| Crystal | Space group | System | Method | Hole effective mass m$_h$* harmonically averaged over directions [m_e] | Strain energy [meV/atom] | Uniaxial stress (+ tensile, − compressive) [GPa] |
|---|---|---|---|---|---|---|
| CdHgZn$_6$Te$_8$ | Cm | +3% strain along [010], no Poisson relaxation | DFT-r2SCAN | 0.264 | 5.759 | 2.075 |